First-principles data

Crystal  Space group  Method  V/N [Å³ per atom]
trigonal GaB2Al3N6  P31m  DFT-PBEsol  8.9